According to DFT (r2SCAN), hexagonal Y2InGaO6 (P-6m2, hexagonal) (under uniaxial strain of +2% in the [1-100] direction) has a mean electron effective mass of 0.40 m_e.

According to DFT-PBEsol, rhombohedral ScIn3O6 (R3, rhombohedral) ((0001) in-plane biaxial strain of -0.8%) has a mean electron effective mass of 0.26 m_e.

At the DFT-PBEsol level, monoclinic NaLi3H8N4 (C2, monoclinic) shows a mean electron effective mass of 0.52 m_e.

At the PW91 level, In2AlN3 (I-4m2) shows a mean electron effective mass of 0.08 m_e.

At the DFT-PBE level, NaLaSn2O6 (I-42m) shows a mean electron effective mass of 0.30 m_e.

According to DFT (LDA), In3Se2S (Cm) has a mean electron effective mass of 0.07 m_e.

According to DFT-PBEsol, orthorhombic KLaTi2O6 (Amm2, orthorhombic) has a mean electron effective mass of 0.97 m_e.

According to rev-vdW-DF2, hexagonal BN has a mean electron effective mass of 0.52 m_e.